First-principles data

Within r2SCAN+rVV10, an O vacancy with added H near the interface of amorphous HfO2 on monolayer WSe2 (2.0 Å into the amorphous HfO2 from interface 1) (remark: one site in one model; the defect moves or rebonds away from this site; includes a wider rearrangement of the stack; a lower structure may be missing; not checked against measurements) is found to have a binding energy (positive if bound) relative to interstitial H 5.3 Å into the amorphous HfO2 (Fermi level at the CBM of monolayer WSe2) of 1.99 eV.